Simulation summary

With rev-vdW-DF2, we obtain for CH3CHI adsorbed on Rh(111) precovered with 9.9 F per nm² (1.01 nm² cell) (remark: an adsorbed state may be short-lived) a d(C_ads–Rh_surf), shortest of 2.07 Å, a d(I_ads–Rh_surf), shortest of 2.69 Å, a length of the longest C-H bond within the adsorbed species of 1.11 Å, a d(C–C) in the adsorbate of 1.49 Å and a C-I bond length of the adsorbed species of 2.25 Å.